compound, system, method, remark, result
bare Al(111), "O atom (bonded to C) of intact adsorbed CO, coverage 0.91 per nm²", r2SCAN ΔSCF on r2SCAN+rVV10 geometries, "its lab check passed, but had no case like this", oxygen 1s electron binding energy below the Fermi level after calibration against a single experimental peak 532.71 eV
hydroxylated α-Al2O3(0001) slab carrying 15.3 bridging OH groups per square nanometer of surface, "surface O atom (bonded to H and 2 Al, and to Si of the adsorbate; donating 2 H bonds to O; 0.1 Å above the adsorbate-free surface's top heavy atom; one of 2 alike) beside the adsorbed product of the step O-H* + Si2Cl6 → O-Si(SiCl3)Cl2* + HCl (SiCl3 = trichlorosilyl), 0.73 nm⁻² coverage", HSE06 ΔSCF on r2SCAN+rVV10 geometries, "its lab check passed, but had no case like this; the product may have lower forms", O 1s XPS binding energy referred to the vacuum level of the surface before adsorption and calibrated to a single measured peak 536.31 eV; O 1s CLS relative to the substrate component 2.15 eV
clean m-HfO2(-111), surface O atom (bonded to 2 Hf; level with the surface's top heavy atom; one of 3 alike), PBEsol ΔSCF on r2SCAN+rVV10 geometries, "its lab check passed, but had no case like this", "O 1s ionization potential (IP, relative to vacuum, aligned to one experimental line) 534.57 eV; O 1s CLS relative to the substrate component -1.08 eV"
amorphous InGaZnO4 with 6.9 OH groups/nm², "surface O atom (bonded to H, Zn and Ga; donating an H bond to Br; 0.5 Å below the adsorbate-free surface's top heavy atom) beside reacted HBr (split into Br (on Ga) and H (on O)), 0.86 nm⁻² coverage", HSE06 ΔSCF on r2SCAN+rVV10 geometries, "its lab check passed, but had no case like this; one small patch, and a learned potential made the glass; the surface is metastable, as it has a lower form; other products may be lower", O 1s XPS binding energy referred to the vacuum level of the surface before adsorption and calibrated to a single measured peak 536.54 eV; O 1s CLS relative to the substrate component 2.00 eV